Computed values

formula & case & method & remark & result \\
\hline
monolayer SnTe (SnS type) & -2% in-plane biaxial strain, relaxed starting from a polar phase & r2SCAN+rVV10 & not checked against measurements & 2D stress along the armchair axis (positive if tensile) -1.04 N/m; 2D stress along the zigzag axis (positive if tensile) -1.43 N/m \\
HfO2/SiO2 on Si(001) & mean line of the regular Si atoms inside the Si in a stack & r2SCAN ΔSCF on HSE06 geometries & one small model of the interface & core-level Si 2p binding energy (from the valence band maximum of Si, calibrated to one measured line) 99.28 eV \\
gas-phase dissociative ionization e⁻ + SnCl3(dmae) → SnCl3 + dmae⁺ (rearranged) + 2 e⁻ & dmae: 2-dimethylaminoethoxo & B2GP-PLYP-D3(BJ)//ωB97X-D3(BJ) & not checked against measurements & thermochemical threshold energy at 0 K 8.61 eV \\
cyclo-[CH$_{2}$CH$_{2}$CH$_{2}$CHCH] on Al-terminated RuAl(100) & - & RPBE//rev-vdW-DF2 & the same calculation in rev-vdW-DF2 missed its lab check & adsorption energy (negative if bound) -0.21 eV; formation energy (against CH4(g) and H2(g)) 5.16 eV \\
bare α-Al$_{2}$O$_{3}$ (0001) substrate & Zn atom (in C2H5Zn; bonded to C, and to 3 O of the surface) of reacted ZnEt2 (split into C2H5Zn (on O) and C2H5 (on Al)), adsorbed at an areal density of 0.73/nm² & r2SCAN+rVV10 & other products may be lower & bond length Zn-C 1.95 Å; shortest bond length Zn-O (to the surface) 1.97 Å; longest bond length Zn-O (to the surface) 2.15 Å; height above the adsorbate-free surface's top heavy atom 1.3 Å \\
Al(CH3CH(CH2)CH3)2(iPr-amd) adsorbed on Al-terminated θ-CuAl2(001) & iPr-amd: N,N'-diisopropylacetamidinate & rev-vdW-DF2 & - & zero-point energy change on adsorption -0.02 eV; net Bader charge on the adsorbate -0.18 e; work function change on adsorption (one adsorbate per 1.83 nm²) -0.16 eV; highest harmonic wavenumber of the adsorbate 3019 cm-1 \\
(2×2)-O/Ru(0001) (0.25 ML, hcp hollow) & O atom (bonded to C, and to Ru of the surface; one of 3 alike) of intact adsorbed tricarbonyl(2,3-dimethylbutadiene)ruthenium, adsorbed at an areal density of 0.99/nm² & RPBE ΔSCF on r2SCAN+rVV10 geometries & not checked against measurements; at best metastable, as a reacted form is lower & core-level O 1s binding-energy shift (relative to O bonded to C in gaseous Ru(dmbd)(CO)3, after adding the adsorbate-free surface's work function) -2.85 eV \\
isolated neutral Na–Tl atom pair & spin-polarized (unrestricted), lowest state found & scalar-relativistic Hartree-Fock & unlike r2SCAN's & net number of unpaired spins (0.25 Å apart) 4; net number of unpaired spins (0.9 Å apart) 4; net number of unpaired spins (1 Å apart) 4 \\
c-silicon & fluorine in an interstitial position paired with carbon in an interstitial position, most favourable atomic arrangement for each defect charge & r2SCAN & - & lowest principal value of the elastic dipole (positive if it expands the crystal) (charge 0) 1.0 eV; middle principal value of the elastic dipole (positive if it expands the crystal) (charge 0) 9.2 eV; highest principal value of the elastic dipole (positive if it expands the crystal) (charge 0) 18.8 eV \\
aqueous Si-Ge scission with F⁻ as the etching species (Si(GeH$_{3}$)F$_{2}$-GeH$_{3}$ cluster for SiGe) & with 3 extra explicit water molecules and 1 M etchant, via an associative route & PBE0-D3(BJ)/SMD//B3LYP-D4 & this method missed its lab check & Gibbs energy of the product complex relative to the separated reactants (25 °C) -85.4 kJ/mol \\
amorphous mixed oxide of indium, gallium and zinc in the atomic proportions 2:1:1 & O atom (bonded to 4 In; 2.41 Å from the defect) at an O vacancy holding two H (charge +2; as one H on metal and a hydroxyl; the missing O was bonded to 3 In; nearest metals In at 1.9 Å, In at 2.1 Å, In at 2.3 Å, In at 3.1 Å and Ga at 3.3 Å) & r2SCAN & such values missed their lab check; a learned potential made the glass & quadrupole coupling C_Q of ¹⁷O -1.57 MHz; field-gradient asymmetry η 0.64 \\
CNH$_{2}$* dissociation into NH$_{2}$* and C* on Rh(111) & - & optB88-vdW//rev-vdW-DF2 & not checked against measurements & reaction energy (each species adsorbed separately) 0.34 eV \\
Sb:Hf$_{0.5}$Zr$_{0.5}$O$_{2}$ in the antipolar Pbca phase, 6.25 cation% Sb, with compensating V_O on 1.56% of O sites & σ = 0, single SQS configuration, Hf$_{15}$Zr$_{15}$Sb$_{2}$O$_{63}$ & r2SCAN+rVV10 & - & effective coordination number of Sb 5.3; mean bond length of Sb 2.197 Å; effective coordination number of Hf 6.8; mean bond length of Hf 2.134 Å; effective coordination number of Zr 6.7; mean bond length of Zr 2.147 Å \\
vacancy of S beside a vacancy of S across the layer in free-standing monolayer GeS (puckered) & - & dielectric-dependent range-separated hybrid r2SCAN & an unsure charge correction; such values missed their lab check & transition level above valence band (-1/-2) 2.81 eV; transition level below conduction band (-1/-2) 0.65 eV; transition level relative to the vacuum level (-1/-2) -3.33 eV \\
amorphous In-Ga-Zn oxide (In:Ga:Zn = 4:2:3) & Zn atom (bonded to 4 O; 2.67 Å from the defect) at an O vacancy (charge 0; the missing O was bonded to 2 In and 1 Ga; nearest metals Ga at 1.4 Å, In at 1.8 Å, In at 2.3 Å, Zn at 2.7 Å and Zn at 3.4 Å) & HSE06 on r2SCAN geometries & such values missed their lab check; a learned potential made the glass & quadrupole coupling C_Q of ⁶⁷Zn 18.3 MHz \\
gaseous AlMeCl2⁻ & doublet, anion of: dichloro(methyl)aluminium & ωB97X-D3(BJ) & - & Hirshfeld charge on the Al atom 0.09 e; Hirshfeld charge on the methyl ligand -0.33 e; Hirshfeld charge on each Cl atom -0.38 e; Hirshfeld spin population on the Al atom 0.76; Hirshfeld spin population on the methyl ligand 0.11; Hirshfeld spin population on each Cl atom 0.07 \\